{"compound": "Ga8PAs5Sb2", "space_group": "R3m", "method": "PET-OMAD-S+D3(BJ) (machine-learned potential)", "bulk modulus K [GPa]": 66}
{"compound": "orthorhombic InGa₃AlAs₅", "space_group": "Imm2", "method": "PET-OMat-S (machine-learned potential)", "bulk modulus K [GPa]": 58}
{"compound": "tetragonal TaFe₂Rh", "space_group": "I4/mmm", "method": "DFT-r2SCAN", "bulk modulus K [GPa]": 206}
{"compound": "orthorhombic CdMg₃SeTe₃", "space_group": "Amm2", "method": "PET-OMat-S+D3(BJ) (machine-learned potential)", "bulk modulus K [GPa]": 39}